With r2SCAN + Boltzmann transport with a constant mean free path, we obtain for Zr$_5$Sn$_3$B in P6$_3$/mcm, no. 193 (r2SCAN structure) (remark: not checked against measurements) a [ρ(B) − ρ(0)]/ρ(0) (orbital, B ⊥ J, mean of three axes, Bλ = 100 T nm) of 3.9 %, a [ρ(B) − ρ(0)]/ρ(0) (orbital, B ⊥ J, mean of three axes, Bλ = 1000 T nm) of 66 %, a three-axis-averaged longitudinal orbital magnetoresistance at Bλ = 100 T·nm of 1.7 % and a three-axis-averaged longitudinal orbital magnetoresistance at Bλ = 1000 T·nm of 20 %. With RPBE//rev-vdW-DF2, we obtain for the reaction Rh(C2H4)2(Cp)* + H* → Rh(C2H4)2* + CpH* on Al/Rh-terminated RhAl(110) (remark: this method puts whole depositions too far uphill) a ΔE$_r$ (each adsorbed species calculated separately) of -0.85 eV. With RPBE, we obtain for a 5-atom copper nucleus on clean TiN(111) (Ti-terminated) (unreacted with the surface) (remark: the same calculation in r2SCAN+rVV10 missed its lab check; a larger cell may hold a lower, longer shape; the program warned about an electronic state; the slab's magnetism may be an artefact) an energy of the heaped or upright form less the flat-lying form of 1.04 eV. With ωB97M-V without VV10//ωB97X-D3(BJ), we obtain for gaseous PH(CF3) (name: hydrido(trifluoromethyl)phosphorus) a total dipole moment of 1.77 D.